r²SCAN+U with independent particles and HSE06's gap, at long wavelengths predicts that BiMnO3 [C2/c] (gap: HSE06, wavelength: 589, thickness: 500) has a n(0) (IPA) of 2.67 and an independent-particle birefringence Δn in the long-wavelength limit of 0.099.
r²SCAN+rVV10 with independent particles and HSE06's gap, at long wavelengths predicts that Rb2La3AsS4 [R-3m] (gap: HSE06, wavelength: 589, thickness: 500) has a n(0) (IPA) of 2.42 and an independent-particle birefringence Δn in the long-wavelength limit of 0.147.
r²SCAN with independent particles and G0W0's gap, at long wavelengths gives La2SeS2 [Pnma] (gap: G0W0, wavelength: 589, thickness: 500) a n(0) (IPA) of 2.61 and an independent-particle birefringence Δn in the long-wavelength limit of 0.066.
r²SCAN with independent particles and HSE06's gap, at long wavelengths predicts that TlLu2AsSe2 [P-3m1] (gap: HSE06, wavelength: 589, thickness: 500) has a n(0) (IPA) of 3.01 and an independent-particle birefringence Δn in the long-wavelength limit of 0.037.
r²SCAN+U with independent particles and HSE06's gap, at long wavelengths gives Li3FeNbO5 [Cm] (gap: HSE06, wavelength: 589, thickness: 500) a n(0) (IPA) of 2.11 and an independent-particle birefringence Δn in the long-wavelength limit of 0.107.
r²SCAN with independent particles and HSE06's gap, at long wavelengths gives Lu2ZrO3F4 [C2] (gap: HSE06, wavelength: 589, thickness: 500) a n(0) (IPA) of 1.83 and an independent-particle birefringence Δn in the long-wavelength limit of 0.057.
r²SCAN+rVV10 with independent particles and HSE06's gap, at long wavelengths gives Cs2Pb2O3 [R-3m] (gap: HSE06, wavelength: 589, thickness: 500) a n(0) (IPA) of 2.12 and an independent-particle birefringence Δn in the long-wavelength limit of 0.073.
r²SCAN+rVV10 with independent particles and HSE06's gap, at long wavelengths gives MgSiAsP [I2_12_12_1] (gap: HSE06, wavelength: 589, thickness: 500) a n(0) (IPA) of 2.85 and an independent-particle birefringence Δn in the long-wavelength limit of 0.031.